Computed values

When TaPd12Ga3 (space group P4/mmm) is calculated with r²SCAN, the reflectance (λ = 450 nm) is 58 %, the reflectance (λ = 550 nm) is 65 %, the reflectance (λ = 633 nm) is 65 % and the reflectance (λ = 650 nm) is 64 %. We ran r²SCAN on HfZr3Ir2 (space group Pmc21) and found that its reflectance (λ = 450 nm) is 44 %, its reflectance (λ = 550 nm) is 48 %, its reflectance (λ = 633 nm) is 51 % and its reflectance (λ = 650 nm) is 51 %. When Ca2Au15In2 (space group R-3m) is calculated with r²SCAN, the reflectance (λ = 450 nm) is 53 %, the reflectance (λ = 550 nm) is 61 %, the reflectance (λ = 633 nm) is 69 % and the reflectance (λ = 650 nm) is 70 %. We ran r²SCAN on Pt3Ga2 (space group P63/mmc) and found that its reflectance (λ = 450 nm) is 56 %, its reflectance (λ = 550 nm) is 53 %, its reflectance (λ = 633 nm) is 53 % and its reflectance (λ = 650 nm) is 52 %. When Y2Rh4Ge3Sb (space group P-4m2) is calculated with r²SCAN, the reflectance (λ = 450 nm) is 41 %, the reflectance (λ = 550 nm) is 48 %, the reflectance (λ = 633 nm) is 55 % and the reflectance (λ = 650 nm) is 55 %. When Zr3Ta3FeGa2 (space group P-62m) is calculated with r²SCAN, the reflectance (λ = 450 nm) is 48 %, the reflectance (λ = 550 nm) is 51 %, the reflectance (λ = 633 nm) is 55 % and the reflectance (λ = 650 nm) is 57 %. When Sc6SnAs3P2 (space group C2/m) is calculated with r²SCAN, the reflectance (λ = 450 nm) is 41 %, the reflectance (λ = 550 nm) is 42 %, the reflectance (λ = 633 nm) is 41 % and the reflectance (λ = 650 nm) is 41 %. We ran r²SCAN on NiPt2Cu (space group P4/mmm) and found that its reflectance (λ = 450 nm) is 61 %, its reflectance (λ = 550 nm) is 67 %, its reflectance (λ = 633 nm) is 68 % and its reflectance (λ = 650 nm) is 68 %.